Simulation summary

crystal  space group  case  method  result
defect chalcopyrite CoGa2S4  -  temperature: 300, mass of: Co, mass: 112.4  Boltzmann equation in r2SCAN+rVV10, with Co's mass set to 112.4  average phonon linewidth-to-frequency ratio at 300 K from the r2SCAN Boltzmann transport equation with the mass of one element modified 0.67 %; wave-like tunneling fraction of the lattice thermal conductivity at 300 K from the Boltzmann transport equation in r2SCAN with the mass of one element altered 0.36 %; relative weight of four-phonon processes in the scattering of heat-conducting phonons at 300 K after changing the mass of one atomic species (r2SCAN Boltzmann transport) 6.9 %; mean free path Λ50 at which the normalized cumulative κ_lat reaches 0.5 (r²SCAN BTE, one element's mass modified, T = 300 K) 162.8 nm
hexagonal Li5Sn  P6/mmm, no. 191  -  DFT (r2SCAN)  superconducting gap variation over the Fermi surface (r2SCAN) 54 %; ξ_clean (r²SCAN) 340 nm; r2SCAN London penetration depth λL in the clean limit 54 nm; λep⟨(ħω)²⟩ with the r²SCAN functional 343 meV²; α²F-weighted log-average phonon energy from r2SCAN 17.8 meV